Calculated properties

[DFT-HSE06] NaTlSeS2 in Cc, No. 9 (remark: doubtful: it includes the strain energy of another functional's geometry): energy of mixing from NaTlS3 and NaTlSe3 in the Cm structure = 5.209 meV/atom